Simulation summary

formula & space group & case & method & remark & result \\
\hline
Sr2CdPbS4 & P2/m & - & PET-OMAD-S (machine-learned potential) & - & formation energy -1.33 eV atom⁻¹ \\
RbBiIn2Cl6 & R3 & - & PBEsol & - & lowest Γ-point phonon frequency excluding acoustic modes (imaginary reported as negative) 38.47 1/cm; mean clamped-ion dielectric constant 3.632; isotropically averaged refractive index n(λ → ∞) 1.906 \\
In2Ga3AsP4 & Imm2 & - & r2SCAN & - & me* 0.10 m₀ \\
HfTiNS & P-3m1 & - & PBEsol & - & intrinsic resistivity at 300 K 22.8 μΩ-cm \\
ZnIr2Te4 & Fd-3m & - & PET-OMAD-S (machine-learned potential) & - & atomic volume 25.1 A^3/atom \\
Ca2CdSeO6 & R-3 & - & HSE06 & - & me* 0.43 m₀ \\
CuGaSeTe & I212121 & +1.6% biaxial strain parallel to (100) & PBEsol & - & strain-induced change in total energy 2.885 meV atom⁻¹; mean in-plane stress σ∥ (positive = tensile) 1.171 GPa \\
HgSnBi2 & I-42d & - & BEEF-vdW & doubtful: it includes the strain energy of another functional's geometry & formation energy 0.19 eV atom⁻¹ \\
ordered Sn0.5Ge2.5N4 & F-43m & +1.6% biaxial strain in (001), no Poisson relaxation & HSE06 & - & computed band gap Eg 2.63 eV \\
BeZnSe2 & Pmc21 & - & PBEsol+D3(BJ) & doubtful: it includes the strain energy of another functional's geometry & structural energy difference relative to the Pmn21 form 6.14 meV atom⁻¹ \\
Cd4SSe3 & Pm & -1.6% biaxial strain in the (001) plane & PBEsol & - & atomic volume 26.8 A^3/atom \\
ZrSSe & Pnma & - & evGW@r2SCAN & - & computed direct gap Eg,dir 1.587 eV \\